Simulation summary

MS2 gives A15 triniobium germanide (uniaxial strain ∥ [001]: +3%) a density of states within about 0.2 eV of the Fermi level of 1.104 states/eV per atom.
DFT (PBEsol) predicts that Bi3PdZr2 (P-4m2, tetragonal) (at the lattice parameters of Zr2PdSb3) (remark: without LO-TO splitting) has a highest zone-center phonon frequency of 198 cm-1.
PET-OMat-S (machine-learned potential) gives Ca2Na2AsP (P-4m2, tetragonal) a volume of 27.0 Å³/atom.
DFT (LDA) predicts that Pt2Si (Fm-3m) (remark: without LO-TO splitting) has a highest zone-center phonon frequency of 339 cm-1.